Crystal	Symmetry	Case	Functional	Result
rhombohedral Ag$_{6}$AsPO$_{8}$	R3	(10$\bar{1}$0) biaxial strain, ε = -4.5%	DFT (r2SCAN)	lattice constant c 10.10 Å; ρ 6.666 g cm⁻³; mean nearest-neighbour (NN) spacing 1.865 Å; smallest first-neighbour distance of silver 2.233 Å; longest Ag bond length in the first coordination shell 2.626 Å; ε$_{⊥}$ (normal to the (10$\bar{1}$0) plane) 6.931 %
tetragonal NiTi$_{7}$	I4/mmm	-	DFT-PBEsol	formation energy per atom 0.0 eV/atom
monoclinic Au$_{3}$PTe$_{2}$S$_{2}$	Pc	-	DFT-PBEsol	electron effective mass 0.53 mₑ
trigonal Mo$_{2}$AgLuO$_{8}$	P$\bar{3}$m1	under 20 GPa pressure	DFT-PBEsol	atomic volume 13 Å³ per atom